Simulation summary

| crystal | space group | system | method | remark | result | observed |
|---|---|---|---|---|---|---|
| MnSe | P4/nmm | - | r2SCAN meta-GGA | - | B0 16 GPa | - |
| tetragonal Ba4Mn2Ti2O11 | P42/mmc | - | r2SCAN meta-GGA | the magnetic order is undecided | magnetization M 0.00 μB/atom | - |
| monoclinic Mn2FeRe2F15 | Cc | - | r2SCAN+U | - | volumetric mass density 5.03 g/cm³; formation energy ΔEcp relative to the most competing phases 32 meV per atom | - |
| rhombohedral Ti2W2C3 | R-3m | - | r2SCAN meta-GGA | - | B0 301 GPa | - |
| hexagonal MoRe3C2 | P-6m2 | (20-21) face | r2SCAN meta-GGA | - | surface energy σ 3.60 J/m² | - |
| orthorhombic ScInSb2 | C2221 | - | r2SCAN+rVV10 | - | E_form -0.48 eV per atom | - |
| monoclinic TaSbAs | C2/m | - | r2SCAN meta-GGA | - | B0 118 GPa | - |
| BaCoInO4 | I4/mcm | - | r2SCAN+U | - | volumetric mass density 5.05 g/cm³; formation energy ΔEcp relative to the most competing phases 192 meV per atom | - |
| rhombohedral NaSbF6 | R-3 | (01-12) face | r2SCAN meta-GGA | - | ionisation energy 10.53 eV | - |
| hexagonal K3DyF6 | P-62m | - | HSE06 hybrid DFT | 4f levels left out | computed VBM–CBM gap 7.91 eV | - |
| monoclinic MgBe8P6 | P2/m | - | r2SCAN meta-GGA | - | volumetric mass density 2.30 g/cm³; formation energy ΔEcp relative to the most competing phases 15 meV per atom; crystal binding energy relative to isolated atoms 3.89 eV per atom | - |
| tetragonal MgMnScO4 | P4122 | - | r2SCAN+U | - | largest atomic magnetic moment 3.35 μB; saturation magnetization 0.00 T; energy change from FM to the most stable non-FM ordering -5 meV per magnetic atom | - |
| cubic Fe2PdS4 | Fd-3m | - | r2SCAN+rVV10 | - | volumetric mass density 5.14 g/cm³; crystal binding energy relative to isolated atoms 4.21 eV per atom; electronic DOS g(EF) 0.46 per eV per atom | - |
| B2 RhZn | - | - | r2SCAN meta-GGA | - | energy to release solid Zn 0.87 eV per Zn atom; weight loss as zinc in the first decomposition step 38.9 % | - |
| SnSiF | R-3m | - | r2SCAN+rVV10 | - | E_form -1.00 eV per atom | - |
| CaCl2F8 | P4/mcc | - | r2SCAN meta-GGA | - | magnetization M 0.00 μB/atom | - |
| triclinic Nb2MoTe4 | P1 | - | r2SCAN+rVV10 | - | volume 26.8 Å3/atom | - |
| tetragonal BaYCu2O5 | P4/mmm | (101) face | r2SCAN meta-GGA | - | surface energy σ 1.06 J/m² | - |
| CaY2S4 | I-4m2 | - | r2SCAN+rVV10 | - | volumetric mass density 3.41 g/cm³; crystal binding energy relative to isolated atoms 5.58 eV per atom | CaY2S4 (Yb3S4 type, Pnma): density 3.48 g/cm³ (low-temperature modification, X-ray) |
| monoclinic Pd2InF7 | P2/m | - | r2SCAN meta-GGA | - | magnetization M 0.00 μB/atom | - |
| Mn3Fe3Si2B | P-62m | - | r2SCAN meta-GGA | - | magnetization M 1.67 μB/atom | - |
| BaSr3Fe6O12Te2 | C2/m | - | HSE06 hybrid DFT | - | computed VBM–CBM gap 2.39 eV | - |
| BaHg3Sc2Ru2O12 | Pn-3 | - | r2SCAN+rVV10 | - | largest atomic magnetic moment 1.45 μB; saturation magnetization 0.00 T; energy change from FM to the most stable non-FM ordering -81 meV per magnetic atom | - |
| tetragonal Mn4Cu2Au2N | I4/mmm | - | r2SCAN meta-GGA | - | G-modulus 61 GPa; elastic modulus 157 GPa | - |
| hexagonal CrB2 | P63/mmc | - | r2SCAN meta-GGA | - | volumetric mass density 5.23 g/cm³; formation energy ΔEcp relative to the most competing phases 22 meV per atom; crystal binding energy relative to isolated atoms 5.62 eV per atom; electronic DOS g(EF) 0.32 per eV per atom | CrB2 (P6/mmm): density 5.22 g/cm³ (pycnometry) |
| tetragonal TlAlTe2 | I-42d | - | HSE06 hybrid DFT | - | computed VBM–CBM gap 2.34 eV | - |
| ScBeAlC2 | P3m1 | - | r2SCAN meta-GGA | - | G-modulus 158 GPa; elastic modulus 369 GPa | - |
| cubic Mn3ReN4 | P-43m | - | r2SCAN meta-GGA | - | G-modulus 44 GPa; elastic modulus 117 GPa | - |
| trigonal Ta2VBi | P-3m1 | - | r2SCAN+rVV10 | - | volume 20.6 Å3/atom | - |
| triclinic Lu2ZrO5 | P-1 | spin polarisation off | r2SCAN meta-GGA | - | volume 13.1 Å3/atom | - |
| Mn2IrPt | Cmmm | (010) surface | r2SCAN meta-GGA | - | surface energy σ 2.62 J/m² | - |
| Cu3SnO5 | P21/c | - | r2SCAN+rVV10 | - | volumetric mass density 6.54 g/cm³; formation energy ΔEcp relative to the most competing phases 51 meV per atom; crystal binding energy relative to isolated atoms 4.48 eV per atom | - |